Calculated properties

Task: estimate the r2SCAN result for neutral V_As in As2 Ba1 Ge1 O8 (C2/m, no. 12) (36-atom supercell).
Answer: net spin magnetic moment per cell 1 μ_B and maximum local spin moment 0.675 μ_B